DFT results

We ran r2SCAN+rVV10 on rev-vdW-DF2 geometries on an ordered monolayer of the sulfonic acid C12H26O3S (R-SO3H → RSO3* + H*, R = dodecyl, H* on a surface anion) on bare tetragonal SrTiO3(001), SrO-ended (2.2 molecules per nm², 2 per cell) (remark: this kind of calculation missed its lab check; such changes were mostly too negative) and found that its ΔWF upon coating (vacuum-level offset, band bending not included) is 1.01 eV.
When an ordered monolayer of the phosphonic acid C11H25O4P (R-PO(OH)2 → RPO3H* + ½ H2, R = 11-hydroxyundecyl) on clean Rh(111) single-crystal surface (Γ = 4.6 molecules nm⁻², 2/cell) is calculated with optB88-vdW on rev-vdW-DF2 geometries (remark: this kind of calculation missed its lab check; such changes were mostly too negative; noisy by about 0.05 eV), the work function shift relative to the uncoated surface is -1.65 eV.
We ran BEEF-vdW on rev-vdW-DF2 geometries on an ordered monolayer of the thiol C12H23F3S (R-SH → RS* + ½ H2, R = 12,12,12-trifluorododecyl) on clean Al(111) single-crystal surface (Γ = 4.15 molecules nm⁻², 2/cell) (remark: this kind of calculation missed its lab check; such changes were mostly too negative; a thicker slab binds a little more weakly) and found that its work function shift relative to the uncoated surface is 0.99 eV.
We ran r2SCAN+rVV10 on rev-vdW-DF2 geometries on an ordered monolayer of the phosphonic acid C11H23O3P (R-PO(OH)2 → RPO3H* + H*, R = undec-10-enyl, H* on a surface anion) on uncoated AlN(10-10) substrate (Γ = 4.32 molecules nm⁻², 2/cell) (remark: this kind of calculation missed its lab check; such changes were mostly too negative; protons moved, so the layer isn't quite the equation's product; the molecules pull a cation off the surface, and may etch it) and found that its ΔWF upon coating (vacuum-level offset, band bending not included) is -0.92 eV.
When an ordered monolayer of the sulfonic acid C12H26O3S (R-SO3H → RSO3* + H*, R = dodecyl, H* on a surface anion) on bare monoclinic ZrO2(001) substrate (Γ = 3.73 molecules nm⁻², 1/cell) is calculated with rev-vdW-DF2 (remark: this kind of calculation missed its lab check; such changes were mostly too negative; the surface may rebuild to a lower form), the ΔWF upon coating (vacuum-level offset, band bending not included) is -0.96 eV.
When an ordered monolayer of the carboxylic acid C7HF5O2 (R-COOH → RCOO* + H*, R = pentafluorophenyl, H* on a surface anion) on bare rutile SnO2(110) (1.86 molecules per nm², 2 per cell) is calculated with r2SCAN+rVV10 on rev-vdW-DF2 geometries (remark: this kind of calculation missed its lab check; sensitive to the slab's thickness; such changes were mostly too negative), the ΔWF upon coating (vacuum-level offset, band bending not included) is -1.13 eV.
We ran rev-vdW-DF2 on an ordered monolayer of the aminosilane C14H16F17NSi (O-H* + R-SiMe2(NMe2) → O-SiMe2R* + HNMe2, R = 1H,1H,2H,2H-perfluorodecyl) on hydroxylated α-Al2O3(1-102), with 4.1 terminal OH and 4.1 bridging OH per nm² (2.05 molecules per nm², 1 per cell) (remark: this kind of calculation missed its lab check; such changes were mostly too negative) and found that its ΔWF upon coating (vacuum-level offset, band bending not included) is 0.51 eV.
When an ordered monolayer of the phosphonic acid C6H7O3P (R-PO(OH)2 → RPO3* + H2, R = phenyl) on bare Au(111) (3.92 molecules per nm², 2 per cell) is calculated with optB88-vdW on rev-vdW-DF2 geometries (remark: this kind of calculation missed its lab check; such changes were mostly too negative; noisy by about 0.05 eV; without the herringbone reconstruction), the work function shift relative to the uncoated surface is -0.17 eV.
We ran rev-vdW-DF2 on an ordered monolayer of the phosphonic acid C8H19O3P (R-PO(OH)2 → RPO3H* + H*, R = octyl, H* on a surface anion) on uncoated RuO2(110) substrate (Γ = 3.4 molecules nm⁻², 2/cell) (remark: this kind of calculation missed its lab check; r2SCAN+rVV10's magnetism here may be an artefact; such changes were mostly too negative; without spin, though the layer may be magnetic) and found that its work function shift relative to the uncoated surface is -0.35 eV.
We ran optB88-vdW on rev-vdW-DF2 geometries on an ordered monolayer of C6H6O (R-OH → RO* + ½ H2, R = phenyl) on clean W(110) single-crystal surface (Γ = 3.54 molecules nm⁻², 1/cell) (remark: this kind of calculation missed its lab check; such changes were mostly too negative; noisy by about 0.05 eV) and found that its work function shift relative to the uncoated surface is -1.07 eV.
We ran BEEF-vdW on rev-vdW-DF2 geometries on an ordered monolayer of the alcohol C8H18O (R-OH → RO* + H*, R = octyl, H* on a surface anion) on pristine (110) surface of rutile TiO2 (Γ = 5.23 molecules nm⁻², 2/cell) (remark: this kind of calculation missed its lab check; sensitive to the slab's thickness; such changes were mostly too negative; protons moved, so the layer isn't quite the equation's product) and found that its ΔWF upon coating (vacuum-level offset, band bending not included) is -2.08 eV.
When an ordered monolayer of the phosphonic acid C12H27O3P (R-PO(OH)2 → RPO3* + H2, R = dodecyl) on uncoated NiAl(110) substrate (Γ = 3.46 molecules nm⁻², 2/cell) is calculated with r2SCAN+rVV10 on rev-vdW-DF2 geometries (remark: this kind of calculation missed its lab check; such changes were mostly too negative; the molecules pull a cation off the surface, and may etch it), the work function shift relative to the uncoated surface is -1.40 eV.
When an ordered monolayer of the carboxylic acid C12H22O2 (R-COOH → RCOO* + ½ H2, R = undec-10-enyl) on clean Cu(100) single-crystal surface (Γ = 3.94 molecules nm⁻², 1/cell) is calculated with optB88-vdW on rev-vdW-DF2 geometries (remark: this kind of calculation missed its lab check; such changes were mostly too negative; noisy by about 0.05 eV), the work function shift relative to the uncoated surface is -0.47 eV.
When an ordered monolayer of the phosphonic acid C12H27O3P (R-PO(OH)2 → RPO3H* + H*, R = dodecyl, H* on a surface anion) on bare hexagonal La2O3(0001) (Γ = 2.99 molecules nm⁻², 2/cell) is calculated with rev-vdW-DF2 (remark: this kind of calculation missed its lab check; such changes were mostly too negative; protons moved, so the layer isn't quite the equation's product; includes a rearrangement of the surface), the ΔWF upon coating (vacuum-level offset, band bending not included) is -0.60 eV.
We ran r2SCAN+rVV10 on rev-vdW-DF2 geometries on an ordered monolayer of the alcohol C4H10O (R-OH → RO* + ½ H2, R = butyl) on bare Pt(111) (5 molecules per nm², 1 per cell) (remark: this kind of calculation missed its lab check; such changes were mostly too negative) and found that its work function shift relative to the uncoated surface is -1.23 eV.